Simulation summary

KSr4Hf3Ti2ON9 [P4/nmm, #129] by r²SCAN => magnetic moment per atom 0.00 μB per atom
NaSr2LaBe8N8 [P422, #89] by r²SCAN => magnetic moment per atom 0.00 μB per atom
copper indium diselenide [Pmc21, #26] by r²SCAN+rVV10 => magnetic moment per atom 0.00 μB per atom
AlTaMoO6 [Cmmm, #65] by r²SCAN+rVV10 => magnetic moment per atom 0.00 μB per atom
ScNbBi2 [P-3m1, #164] by r²SCAN+rVV10 => magnetic moment per atom 0.00 μB per atom
PbTcO3 [I4/mcm, #140] by r²SCAN => magnetic moment per atom 0.00 μB per atom
CoPt2 [P63mc, #186] by r²SCAN => magnetic moment per atom 0.00 μB per atom
Sr2VO4 [I4/mmm, #139] by r²SCAN+U => magnetic moment per atom 0.00 μB per atom
Mg3Ti2N4 [P-3m1] by r²SCAN => magnetic moment per atom 0.00 μB per atom
TiSn4O10 [P-1] by r²SCAN => magnetic moment per atom 0.00 μB per atom
Sc2Ti8C9 [C2/m, #12] by r²SCAN (remark: the magnetic order is undecided) => magnetic moment per atom 0.05 μB per atom
Ra2Ba2O(O2)3 [P4/mmm] by HSE06 => magnetic moment per atom 0.00 μB per atom